compound; space group; system; method; remark; result; experiment
Hg₃HfSe₂Br₆; P2₁/c, #14; -; HSE12s; -; computed energy band gap 3.30 eV; -
Mg2GeO4; I-42d; -; SG4; doubtful; orientationally averaged effective hole mass (harmonic average) 3.158 m_0; -
MnP-type palladium monosilicide; -; -; HISS; -; computed energy band gap 0.00 eV; band gap = 0 eV (B31, a metal, no gap)
SnZn₆S₇; R3m, #160; -; DFT-r2SCAN; -; computed direct band gap 0.883 eV; -
C₆H₈Al₂O₄; P1̄, #2; +1% [001] uniaxial strain; B1WC; -; computed direct band gap 4.488 eV; -
Hf₃ZrP₄; P3m1, #156; -; PET-OMAD-S (machine-learned potential); -; formation enthalpy -1.40 eV/atom; -
Fe9CoPt2; C2/m; +3% biaxial strain in the (001) plane; DFT-PBEsol; -; "electronic density of states near the Fermi level (within about 0.4 eV) 0.836 states/eV per atom; spin polarisation near the Fermi level -52.69 %; max. atomic spin moment m_s 2.767 μB; E_strain 22.61 meV/atom; average in-plane stress (tensile positive) 9.258 GPa"; -
Ru₃PtNiAl₅; P4mm, #99; -; MACE-MPA-0 (machine-learned potential); -; V/N 13.5 Å^3/atom; -